{"formula": "amorphous InGaZnO4 with 6.9 OH per nm²", "case": "surface Ga atom (bonded to 5 O; 1.4 Å below the adsorbate-free surface's top heavy atom) beside intact adsorbed Si2Cl6, coverage 0.86 per nm²", "xc": "r2SCAN ΔSCF on r2SCAN+rVV10 geometries", "remark": "its lab check passed, but had no case like this; one small patch, and a learned potential made the glass; the surface is metastable, as it has a lower form; at best metastable, as a reacted form is lower; a bond of the surface opens", "Ga 2p3/2 BE shift from the substrate signal [eV]": -0.19, "Ga 2p3/2 BE shift from the substrate line (initial-state part only) [eV]": -0.61, "final-state component of the Ga 2p3/2 CLS (referenced to the substrate line) [eV]": 0.42}